DFT results

transition-state theory on r²SCAN+rVV10 (no better than guessing on published processes) predicts that the initial uptake of MoO2Cl2 after the inhibitor butylphosphonic acid (100 Pa; a full layer wherever it stays) on OH-terminated amorphous MoO$_{3}$ (4.1 groups/nm², a model for natively oxidized Mo) relative to OH-terminated amorphous HfO$_{2}$ (6.7 groups/nm²) (precursor at 10 Pa) (remark: this method missed its lab check on sticking probabilities; first steps on ideal surfaces, not a film's selectivity; one patch of a glass that a learned potential made; this approach missed its lab check on selectivity; uptake on HfO2 is rough; uptake on oxidised Mo is rough) has a decades of uptake selectivity, oxidised Mo over HfO$_{2}$, at 250 °C of 1.3, a decades of uptake selectivity, oxidised Mo over HfO$_{2}$, at 400 °C of 0.9 and a decades of uptake selectivity, oxidised Mo over HfO$_{2}$, at 550 °C of 0.7.